- MgHf2Cu6 in P6/mmm: r²SCAN average atomic basin volume of magnesium from Bader analysis 5.8 Å³, average atomic basin volume of hafnium from Bader analysis 14.2 Å³, average atomic basin volume of copper from Bader analysis 16.4 Å³
- tetragonal Mo₂CuAl₅ in P4/mmm: r²SCAN average atomic basin volume of molybdenum from Bader analysis 25.8 Å³, average atomic basin volume of copper from Bader analysis 14.1 Å³, average atomic basin volume of aluminum from Bader analysis 10.0 Å³
- monoclinic C₁₈H₂₀N₂ in P2₁/c: r2SCAN+rVV10 average atomic basin volume of carbon from Bader analysis 10.2 Å³, average atomic basin volume of hydrogen from Bader analysis 6.3 Å³, average atomic basin volume of nitrogen from Bader analysis 15.4 Å³
- monoclinic Na₂CaNpO₄ in P2/m: r2SCAN+U average atomic basin volume of sodium from Bader analysis 8.6 Å³, average atomic basin volume of calcium from Bader analysis 11.7 Å³, average atomic basin volume of neptunium from Bader analysis 16.8 Å³, average atomic basin volume of oxygen from Bader analysis 16.9 Å³
- monoclinic Cu₃AgZn₂ in C2/m: r²SCAN average atomic basin volume of copper from Bader analysis 12.3 Å³, average atomic basin volume of silver from Bader analysis 17.0 Å³, average atomic basin volume of zinc from Bader analysis 12.5 Å³
- monoclinic TlPb₂PuCl₈ in P2/m: r2SCAN+U average atomic basin volume of thallium from Bader analysis 32.3 Å³, average atomic basin volume of lead from Bader analysis 25.4 Å³, average atomic basin volume of plutonium from Bader analysis 20.8 Å³, average atomic basin volume of chlorine from Bader analysis 35.1 Å³
- tetragonal YNi₄Zn₂ in I4/mmm: r²SCAN average atomic basin volume of yttrium from Bader analysis 13.8 Å³, average atomic basin volume of nickel from Bader analysis 13.8 Å³, average atomic basin volume of zinc from Bader analysis 12.5 Å³
- La4Rh3 in R-3m: r²SCAN average atomic basin volume of lanthanum from Bader analysis 23.6 Å³, average atomic basin volume of rhodium from Bader analysis 28.7 Å³
- orthorhombic CaY₂Te₄ in Imma: r2SCAN+rVV10 average atomic basin volume of calcium from Bader analysis 14.6 Å³, average atomic basin volume of yttrium from Bader analysis 16.4 Å³, average atomic basin volume of tellurium from Bader analysis 47.7 Å³
- hexagonal SrFe₁₂O₁₉ in P6₃/mmc: r2SCAN+U average atomic basin volume of strontium from Bader analysis 17.1 Å³, average atomic basin volume of iron from Bader analysis 7.9 Å³, average atomic basin volume of oxygen from Bader analysis 12.4 Å³
- BaSrAg2In2 in P-3m1: r²SCAN average atomic basin volume of barium from Bader analysis 30.9 Å³, average atomic basin volume of strontium from Bader analysis 20.3 Å³, average atomic basin volume of silver from Bader analysis 31.8 Å³, average atomic basin volume of indium from Bader analysis 34.4 Å³
- monoclinic CdMnH₂Cl₈ in C2/m: r2SCAN+U+rVV10 average atomic basin volume of cadmium from Bader analysis 15.9 Å³, average atomic basin volume of manganese from Bader analysis 8.4 Å³, average atomic basin volume of hydrogen from Bader analysis 3.0 Å³, average atomic basin volume of chlorine from Bader analysis 28.9 Å³
- rhombohedral Ba₂SbAt in R3̄m: r2SCAN+rVV10 average atomic basin volume of barium from Bader analysis 31.7 Å³, average atomic basin volume of antimony from Bader analysis 60.3 Å³, average atomic basin volume of astatine from Bader analysis 62.6 Å³
- Ni8Al2Si in C2/m: r²SCAN average atomic basin volume of nickel from Bader analysis 12.3 Å³, average atomic basin volume of aluminum from Bader analysis 5.2 Å³, average atomic basin volume of silicon from Bader analysis 11.1 Å³
- La3AgGa in Cmcm: r²SCAN average atomic basin volume of lanthanum from Bader analysis 28.8 Å³, average atomic basin volume of silver from Bader analysis 30.2 Å³, average atomic basin volume of gallium from Bader analysis 32.0 Å³
- orthorhombic WPt₃ in Pmmn: r²SCAN average atomic basin volume of tungsten from Bader analysis 12.6 Å³, average atomic basin volume of platinum from Bader analysis 16.1 Å³
- CuMg6CoO8 in P4/mmm: r2SCAN+U average atomic basin volume of copper from Bader analysis 8.7 Å³, average atomic basin volume of magnesium from Bader analysis 4.5 Å³, average atomic basin volume of cobalt from Bader analysis 8.7 Å³, average atomic basin volume of oxygen from Bader analysis 13.1 Å³
- rhombohedral PbAc₂I₂ in R3̄m: r2SCAN+rVV10 average atomic basin volume of lead from Bader analysis 50.9 Å³, average atomic basin volume of actinium from Bader analysis 29.4 Å³, average atomic basin volume of iodine from Bader analysis 55.0 Å³
- tetragonal Y₄PTe₃ in I4/mmm: r2SCAN+rVV10 average atomic basin volume of yttrium from Bader analysis 16.8 Å³, average atomic basin volume of phosphorus from Bader analysis 34.1 Å³, average atomic basin volume of tellurium from Bader analysis 39.7 Å³
- YSc3S4 in Cmmm: r²SCAN average atomic basin volume of yttrium from Bader analysis 14.5 Å³, average atomic basin volume of scandium from Bader analysis 11.0 Å³, average atomic basin volume of sulfur from Bader analysis 25.2 Å³
- YMgAuZn in F-43m: r²SCAN average atomic basin volume of yttrium from Bader analysis 15.4 Å³, average atomic basin volume of magnesium from Bader analysis 6.7 Å³, average atomic basin volume of gold from Bader analysis 33.6 Å³, average atomic basin volume of zinc from Bader analysis 24.4 Å³
- monoclinic BaYAgSe₃ in P2₁/m: r2SCAN+rVV10 average atomic basin volume of silver from Bader analysis 19.6 Å³, average atomic basin volume of barium from Bader analysis 27.2 Å³, average atomic basin volume of yttrium from Bader analysis 15.1 Å³, average atomic basin volume of selenium from Bader analysis 34.5 Å³
- triclinic YMg₂Co in P1̄: r²SCAN average atomic basin volume of yttrium from Bader analysis 19.1 Å³, average atomic basin volume of magnesium from Bader analysis 15.7 Å³, average atomic basin volume of cobalt from Bader analysis 33.9 Å³
- monoclinic Tl₃MnSb₂Se₆ in C2/m: r2SCAN+rVV10 average atomic basin volume of thallium from Bader analysis 28.6 Å³, average atomic basin volume of manganese from Bader analysis 12.6 Å³, average atomic basin volume of antimony from Bader analysis 21.9 Å³, average atomic basin volume of selenium from Bader analysis 29.1 Å³